r2SCAN predicts that half-Heusler PtTiGe (biaxially strained by -1.5% in the (110) plane) has a low-frequency dielectric constant of 22.0.
PBEsol predicts that ScInGaN3 (P3m1) has a low-frequency dielectric constant of 48.4.
r2SCAN predicts that Be₂Si₂N₃Sb (#5) has a low-frequency dielectric constant of 10.4.
PBEsol gives PtNaPS₄ (#140) a low-frequency dielectric constant of 8.1.
PBEsol predicts that HgTa2O6 (Imm2) has a low-frequency dielectric constant of 111.9.
r2SCAN gives CaRaBaSeO₆ (#216) a low-frequency dielectric constant of 15.2.
PBEsol gives SrSiAsP (#24) (remark: doubtful) a low-frequency dielectric constant of 18.3.
r2SCAN predicts that Rb2Sc2F4Br3Cl (I4mm) (-4.5% biaxial strain in the (001) plane, other dimensions held) has a low-frequency dielectric constant of 7.4.
PBEsol gives LiThNS (R-3m) (on the lattice of LiThNSe) a low-frequency dielectric constant of 19.4.
PBEsol predicts that Rb₂CP₂ (#12) has a low-frequency dielectric constant of 7.3.
r2SCAN+D4 gives CdZnBe₂Se₄ (#82) a low-frequency dielectric constant of 9.0.
PBEsol gives Mg₂Sr₃BaAs₄ (#8) (remark: doubtful) a low-frequency dielectric constant of 16.2.